Computed values

cubic AuNa3 (Fm-3m); PET-OMat-S (machine-learned potential); E_form: -0.19 eV per atom
FeIrNi2 (Pmm2); PBE; average DOS within approximately ±0.2 eV of the Fermi level: 1.184 states/eV per atom; spin polarisation in the vicinity of the Fermi level: -2.81 %; largest local magnetic moment (spin contribution): 2.860 Bohr magnetons
RuNi3Si4 (Pm); SevenNet-l3i5 (machine-learned potential); bulk modulus: 176 GPa
hexagonal tantalum(IV) oxide (P63/mmc); PBE+D3(BJ); ρ: 9.457 g/cm^3; mean nearest-neighbor separation: 2.079 Å; unit-cell parameter a: 2.963 Å; cell parameter along the c axis: 9.836 Å; mean Ta-site bond distance (CN = 6): 2.079 Å [experiment: TaO2 (phase not stated): density 10 g/cm³ (tetragonal)]